DFT results

GaCrS3 (C2/c, monoclinic) by r²SCAN → average Ga vibrational frequency ω_av 181 cm^-1, average Cr vibrational frequency ω_av 233 cm^-1, average S vibrational frequency ω_av 267 cm^-1
Pd2GeO6 (C2/m, monoclinic) by r²SCAN+rVV10 → average Pd vibrational frequency ω_av 276 cm^-1, average Ge vibrational frequency ω_av 259 cm^-1, average O vibrational frequency ω_av 509 cm^-1
C16H14K2N6O5 (C2, monoclinic) by r²SCAN+rVV10 → average K vibrational frequency ω_av 123 cm^-1, average C vibrational frequency ω_av 874 cm^-1, average O vibrational frequency ω_av 444 cm^-1, average N vibrational frequency ω_av 749 cm^-1, average H vibrational frequency ω_av 1665 cm^-1
Na4PbGe2S6 (C2) by r²SCAN → average Na vibrational frequency ω_av 142 cm^-1, average Pb vibrational frequency ω_av 60 cm^-1, average Ge vibrational frequency ω_av 211 cm^-1, average S vibrational frequency ω_av 209 cm^-1
NaTiO(PO4) (P2_1/c, monoclinic) by r²SCAN → average Na vibrational frequency ω_av 180 cm^-1, average Ti vibrational frequency ω_av 316 cm^-1, average P vibrational frequency ω_av 636 cm^-1, average O vibrational frequency ω_av 498 cm^-1
InCr2VO6 (R3, rhombohedral) by r²SCAN+U → average In vibrational frequency ω_av 175 cm^-1, average Cr vibrational frequency ω_av 311 cm^-1, average V vibrational frequency ω_av 286 cm^-1, average O vibrational frequency ω_av 461 cm^-1
Na3LiPb2O6 (C2/m, monoclinic) by r²SCAN → average Na vibrational frequency ω_av 203 cm^-1, average Li vibrational frequency ω_av 258 cm^-1, average Pb vibrational frequency ω_av 137 cm^-1, average O vibrational frequency ω_av 367 cm^-1
Bi4SnS7 (P-3m1, trigonal) by r²SCAN+rVV10 → average Bi vibrational frequency ω_av 75 cm^-1, average Sn vibrational frequency ω_av 80 cm^-1, average S vibrational frequency ω_av 191 cm^-1
BiIn3S6 (P2_1/m, monoclinic) by r²SCAN+rVV10 → average Bi vibrational frequency ω_av 78 cm^-1, average In vibrational frequency ω_av 112 cm^-1, average S vibrational frequency ω_av 230 cm^-1
SrMn2F6 (P-31m) by r²SCAN+U → average Sr vibrational frequency ω_av 135 cm^-1, average Mn vibrational frequency ω_av 205 cm^-1, average F vibrational frequency ω_av 250 cm^-1
chalcopyrite zinc silicon nitride by r²SCAN → average Zn vibrational frequency ω_av 191 cm^-1, average Si vibrational frequency ω_av 530 cm^-1, average N vibrational frequency ω_av 645 cm^-1
PtGe2Te2S2 (C2/m, monoclinic) by r²SCAN+rVV10 → phonon band centre 168 cm^-1, Debye temperature from the mean phonon frequency 323 K, widest gap in the phonon density of states 28 cm^-1, phonon zero-point energy E_ZP 31.3 meV per atom, heat capacity per unit mass at constant volume and 298 K 0.248 kJ/(kg K)
LiCo2O4 (P2/m, monoclinic) by r²SCAN+U → average Li vibrational frequency ω_av 294 cm^-1, average Co vibrational frequency ω_av 356 cm^-1, average O vibrational frequency ω_av 505 cm^-1
Ge4Se3S (P-1, triclinic) by r²SCAN+rVV10 → average Ge vibrational frequency ω_av 133 cm^-1, average Se vibrational frequency ω_av 137 cm^-1, average S vibrational frequency ω_av 223 cm^-1
Sr4GaRuO8 (Cmmm) by r²SCAN → average Sr vibrational frequency ω_av 139 cm^-1, average Ga vibrational frequency ω_av 234 cm^-1, average Ru vibrational frequency ω_av 278 cm^-1, average O vibrational frequency ω_av 383 cm^-1
Ca3Ga2P4 (Pnnm) by r²SCAN → average Ca vibrational frequency ω_av 177 cm^-1, average Ga vibrational frequency ω_av 162 cm^-1, average P vibrational frequency ω_av 254 cm^-1
CsErS2 (R-3m) by r²SCAN+rVV10 → average Cs vibrational frequency ω_av 67 cm^-1, average Er vibrational frequency ω_av 106 cm^-1, average S vibrational frequency ω_av 224 cm^-1
GeP2S6 (R3, rhombohedral) by r²SCAN+rVV10 → average Ge vibrational frequency ω_av 155 cm^-1, average P vibrational frequency ω_av 402 cm^-1, average S vibrational frequency ω_av 247 cm^-1
Pb4Zr3TiO12 (P1) by r²SCAN → average Pb vibrational frequency ω_av 69 cm^-1, average Zr vibrational frequency ω_av 224 cm^-1, average Ti vibrational frequency ω_av 303 cm^-1, average O vibrational frequency ω_av 365 cm^-1
magnesium silver antimonide (F-43m, cubic) by r²SCAN+rVV10 → average Mg vibrational frequency ω_av 180 cm^-1, average Ag vibrational frequency ω_av 103 cm^-1, average Sb vibrational frequency ω_av 110 cm^-1
CsPuTeO6 (Imma, orthorhombic) by r²SCAN → average Cs vibrational frequency ω_av 42 cm^-1, average Pu vibrational frequency ω_av 153 cm^-1, average Te vibrational frequency ω_av 250 cm^-1, average O vibrational frequency ω_av 396 cm^-1
potassium tetrafluorocobaltate(II) (C2/m, monoclinic) by r²SCAN+U → average K vibrational frequency ω_av 129 cm^-1, average Co vibrational frequency ω_av 233 cm^-1, average F vibrational frequency ω_av 239 cm^-1
gallium vanadate (Cmcm, orthorhombic) by r²SCAN → average Ga vibrational frequency ω_av 217 cm^-1, average V vibrational frequency ω_av 424 cm^-1, average O vibrational frequency ω_av 467 cm^-1
CaVF4 (C2/c, monoclinic) by r²SCAN+U → average Ca vibrational frequency ω_av 231 cm^-1, average V vibrational frequency ω_av 239 cm^-1, average F vibrational frequency ω_av 282 cm^-1
Cu2MgSiS4 (I-42m, tetragonal) by r²SCAN → average Cu vibrational frequency ω_av 115 cm^-1, average Mg vibrational frequency ω_av 244 cm^-1, average Si vibrational frequency ω_av 382 cm^-1, average S vibrational frequency ω_av 278 cm^-1
rubidium vanadyl phosphate (P2_12_12_1, orthorhombic) by r²SCAN+U → average Rb vibrational frequency ω_av 84 cm^-1, average V vibrational frequency ω_av 356 cm^-1, average P vibrational frequency ω_av 637 cm^-1, average O vibrational frequency ω_av 488 cm^-1
VCoAs (Pnma, orthorhombic) by r²SCAN → phonon band centre 224 cm^-1, Debye temperature from the mean phonon frequency 429 K, widest gap in the phonon density of states 0 cm^-1, phonon zero-point energy E_ZP 41.6 meV per atom, heat capacity per unit mass at constant volume and 298 K 0.366 kJ/(kg K)
hexagonal perovskite Ba5Nb4O15 by r²SCAN → average Ba vibrational frequency ω_av 105 cm^-1, average Nb vibrational frequency ω_av 253 cm^-1, average O vibrational frequency ω_av 392 cm^-1
HgP2 (P6_3/mmc, hexagonal) by r²SCAN+rVV10 → average Hg vibrational frequency ω_av 36 cm^-1, average P vibrational frequency ω_av 285 cm^-1
ferroelectric lithium tantalate (R3c, rhombohedral) by r²SCAN → average Li vibrational frequency ω_av 336 cm^-1, average Ta vibrational frequency ω_av 178 cm^-1, average O vibrational frequency ω_av 451 cm^-1
RbLiF2 (C2/c, monoclinic) by r²SCAN → average Rb vibrational frequency ω_av 83 cm^-1, average Li vibrational frequency ω_av 483 cm^-1, average F vibrational frequency ω_av 221 cm^-1
gadolinium tungstate (Pbcn, orthorhombic) by r²SCAN → average Gd vibrational frequency ω_av 134 cm^-1, average W vibrational frequency ω_av 201 cm^-1, average O vibrational frequency ω_av 430 cm^-1